Computed values

| formula | system | functional | remark | kinetic isotope effect on the reverse rate, hydrogen over deuterium (at 125 °C) | kinetic isotope effect on the reverse rate, hydrogen over deuterium (at 400 °C) |
|---|---|---|---|---|---|
| host Ga-O bond close to the interface of an amorphous HfO2 film on amorphous InGaZn4O7 | 2.1 Å into the amorphous InGaZn4O7 from interface 1, total charge 0, reaction: Ga-O + H2 → Ga-H + H-O | r2SCAN + harmonic transition-state theory | one path at one site in one model; the products have a lower arrangement; only H's modes are counted; no tunnelling; not checked against measurements | 2.8 | 2.0 |
| near-interface regular oxygen atom, a-HfO2 on a-InGa3Zn2O8 | 4.0 Å into the amorphous InGa3Zn2O8 from interface 2, total charge +1, reaction: O-H → H on another O, sought towards the channel's middle | r2SCAN + harmonic transition-state theory | one path at one site in one model; may include a change elsewhere in the stack; the products have a lower arrangement; only H's modes are counted, with one too many at the saddle; no tunnelling; not checked against measurements | 1.4 | 1.2 |
| oxygen vacancy (V_O) close to the interface between amorphous SiO2 and amorphous InGaZnO4 (model 2) | 1.2 Å into the amorphous InGaZnO4 from interface 1, total charge +1, reaction: H in the O vacancy → the vacancy + H on a nearby anion | r2SCAN + harmonic transition-state theory | one path at one site in one model; the products have a lower arrangement; only H's modes are counted; no tunnelling; not checked against measurements | 5.1 | 2.7 |
| missing O atom near the interface of amorphous HfO2 with amorphous InGaZnO4 | 1.0 Å into the amorphous InGaZnO4 from interface 1, total charge +1, reaction: H in the O vacancy → the vacancy + H on a nearby anion | r2SCAN + harmonic transition-state theory | one path at one site in one model; may include a change elsewhere in the stack; the products have a lower arrangement; only H's modes are counted; no tunnelling; not checked against measurements | 5.2 | 2.6 |
| O vacancy near the interface of SiO2 on the (0001) and (000-1) faces of 4H-SiC | 0.9 Å into the amorphous SiO2 from interface 1, the Si face, (0001), of 4H-SiC against SiO2, total charge +1, reaction: Si-H-Si → Si-Si + H on a nearby anion | r2SCAN + harmonic transition-state theory | one path at one site in one model; the products have a lower arrangement; only H's modes are counted; no tunnelling; not checked against measurements | 3.2 | 2.0 |
| Si_3≡Si• defect near the interface of SiO2 on Si-strained Si0.75Ge0.25(001) | 0.8 Å into the Si0.75Ge0.25 from interface 2, total charge +1, reaction: Si-H + H on an anion → bare Si + H2 | r2SCAN + harmonic transition-state theory | one path at one site in one model; the H2 is bound to the site; only H's modes are counted; no tunnelling; the same calculation in HSE06 missed its lab check | 1.8 | 1.8 |
| undercoordinated Si atom with three Si neighbours near the interface of a HfO2/SiO2 stack on Si(001) | 0.6 Å into the Si from interface 4, the lower (001) face of Si against SiO2, total charge 0, reaction: Si• + NH3 → Si-NH2 + H | r2SCAN + harmonic transition-state theory | one path at one site in one model; the released atom ends up bonded, not free; the bonds that change differ from those named; the products have a lower arrangement; only H's modes are counted; no tunnelling; not checked against measurements | 2.0 | 1.7 |